Computed values

| Formula | Space group | System | Theory | Remark | Result | experiment |
|---|---|---|---|---|---|---|
| O6RhSr2Ta | I4/m | vacant Ta site (VTa), in the growth that favours it most | r2SCAN with HSE06 band edges | further charges may be stable | ΔHf (EF = E_VBM + Eg/2) 1.91 eV | - |
| skutterudite Co2Ge3S3 | R-3 | (01-12) surface, ending in S over Ge, from the bulk band edges | DFT-HSE06 | - | VBM depth below vacuum 5.00 eV | - |
| CaNi5 | P6/mmm | (10-11) surface, ending in half a plane of Ni over CaNi2 | DFT-r2SCAN | - | work function Φ 3.69 eV | - |
| AlCu2GaO4 | P-3m1 | (10-11) face, terminated by a half-occupied layer of Ga, with O beneath, from the bulk band edges | DFT-HSE06 | - | conduction band minimum below the vacuum level 1.87 eV | - |
| AsSe2 | C2/m | (110) surface, ending in As over Se | r2SCAN+rVV10 | - | surface formation energy 0.30 J m-2 | - |
| B0.923In0.077P | F-43m | random alloy | DFT-r2SCAN | - | alloy formation energy relative to the end members 135.6 meV per atom; symmetric Margules parameter W 3.820 eV per shared site; D_calc 3.30 g/cm3; unit-cell volume increase over the Vegard value 0.2 % | - |
| half-Heusler PtSbSc | - | (311) face, terminated by a half-occupied layer of Sc, with Sb beneath, from the bulk band edges | DFT-HSE06 | - | conduction band minimum below the vacuum level 2.61 eV | - |
| ZnSb2F12 | P-1 | (011) surface, ending in F over F and F, from the bulk band edges | DFT-HSE06 | - | conduction band minimum below the vacuum level 5.94 eV | - |
| HgMg4S5 | R3m | Li on the Mg site (LiMg), site 3a at 0 0 0 | r2SCAN with HSE06 band edges | - | E(0/-1) - E_VBM 0.38 eV; E_CBM - E(0/-1) 1.90 eV | - |
| layered hexagonal MgMoN2 | - | (10-11) face, terminated by a half-occupied layer of Mg, with Mo beneath, from the bulk band edges | DFT-r2SCAN | - | conduction band minimum below the vacuum level 2.59 eV | - |
| rutile O2Sn | - | Ga–vacancy complex (GaSn–VO) | PBE0 | - | binding energy Eb (isolated defects minus complex) for Ga_Sn^{×} + Vac_O^{••} -> (Ga_Sn-Vac_O)^{••} 0.91 eV; binding energy Eb (isolated defects minus complex) for Ga_Sn′ + Vac_O^{••} -> (Ga_Sn-Vac_O)^{•} 1.50 eV | - |
| FeNb4Si | P4/mcc | (100) face, Si-terminated, with Nb beneath and, on the other side, Nb-terminated, with Nb and Fe beneath | DFT-r2SCAN | - | average surface energy 2.67 J m-2; mean tensile surface stress averaged over in-plane directions 0.7 N/m | - |
| BaLaAuSeS2 | Cmcm | N on Se's site, in the growth that favours it most | r2SCAN+rVV10 with HSE06 band edges | - | defect formation energy at the valence band maximum (q = +1) 4.12 eV; defect formation energy at the valence band maximum (q = 0) 4.14 eV; defect formation energy at the valence band maximum (q = -1) 4.79 eV | - |
| Ti2WO6 | P-31m | (10-11) surface, ending in O over O and Ti | DFT-r2SCAN | - | O surface-atom displacement along the outward normal, referenced to the slab center -0.06 angstrom | - |
| Ag2Ga2Se3Te | C2 | self-localized electron | r2SCAN+rVV10 | no self-trapped carrier was found | trapping energy E_trap 0.00 eV | - |
| AlO4SiTl | Pnma | Pb on the Tl site (PbTl), in the growth that favours it most | r2SCAN with HSE06 band edges | further charges may be stable | ΔHf (EF = E_VBM + Eg/2) -0.39 eV | - |
| CuMnSb | F-43m | (110) face, terminated by a half-occupied layer of CuMnSb, with CuMnSb beneath | DFT-r2SCAN | - | local moment on the manganese atoms nearest the surface 4.06 Bohr magnetons | - |
| TaNbO5 | Cc | (010) surface, ending in 2 O over O | DFT-r2SCAN | - | mean of the two principal surface stresses (tension positive) 2.4 N/m | - |
| BiCaO3 | P21/c | (010) face, O-terminated, with O and CaO beneath, from the bulk band edges | DFT-r2SCAN | - | VBM depth below vacuum 4.97 eV | - |
| A15 Cr3Ge | - | dilute As dopant | DFT-r2SCAN | it replaces Ge | ΔH_soln (at solute saturation) 0.93 eV; misfit volume ΔV -1.1 Å³ per solute atom | - |
| BiSeTe | C2/m | (001) face, BiTe-terminated, with Se beneath | r2SCAN+rVV10 | - | Bi surface-atom displacement along the outward normal, referenced to the slab center -0.32 angstrom; Te surface-atom displacement along the outward normal, referenced to the slab center -0.28 angstrom | - |
| AlCu2GaS2Se2 | C2 | self-localized electron | DFT-r2SCAN | no self-trapped carrier was found | trapping energy E_trap 0.00 eV | - |
| Mg4P6N12S | I-43m | C on N's site | r2SCAN with HSE06 band edges | - | full width at half maximum of the emission band at 300 K for electron capture at charge 0 0.69 eV | - |
| strontianite (SrCO3) | Pnma | La on Sr's site | DFT-HSE06 | - | E(+1/-1) - E_VBM 4.65 eV; E_CBM - E(+1/-1) 1.79 eV | - |
| TmNiC2 | Amm2 | (011) surface, ending in half a plane of Tm over C and, on the other side, ending in half a plane of Tm over Ni | DFT-r2SCAN | - | average surface energy 2.29 J m-2; mean tensile surface stress averaged over in-plane directions 0.1 N/m | - |
| BeHgS2 | I-42d | H at an interstitial site (H_i), in the growth that favours it most | r2SCAN with HSE06 band edges | - | defect formation energy at the valence band maximum (q = +1) 0.01 eV; defect formation energy at the valence band maximum (q = -1) 4.46 eV | - |
| Si0.967Nb0.033C | F-43m | random solid solution | DFT-r2SCAN | - | alloy formation energy relative to the end members 48.1 meV per atom; symmetric Margules parameter W 2.987 eV per shared site; total spin moment per atom 0.01 Bohr magnetons per atom; D_calc 3.35 g/cm3; unit-cell volume increase over the Vegard value 0.2 % | - |
| oldhamite (CaS) | - | H at an interstitial site (H_i) | r2SCAN with HSE06 band edges | - | PL band width W(300 K) for hole capture by the -1 state 0.52 eV | - |
| trigonal Te | P3121 | (10-11) surface, ending in Te over Te and Te, from the bulk band edges | DFT-HSE06 | - | VBM depth below vacuum 5.17 eV | Te (P3121): ionisation energy 4.9 eV (sum of gap and electron affinity) |
| ScFe6Ga6 | Immm | (010) surface, ending in ScGa4 over Ga | DFT-r2SCAN | - | work function Φ 4.61 eV | - |
| LiSTl | P4/nmm | S self-interstitial (S_i), in the growth that favours it most | r2SCAN+rVV10 with HSE06 band edges | further charges may be stable | ΔHf (EF = E_VBM + Eg/2) 0.78 eV | - |
| wurtz-stannite CdLi2S4Si | - | (010) face, Li2S2-terminated, with S beneath | DFT-r2SCAN | - | Li surface-atom displacement along the outward normal, referenced to the slab center -0.28 angstrom; S surface-atom displacement along the outward normal, referenced to the slab center 0.09 angstrom | - |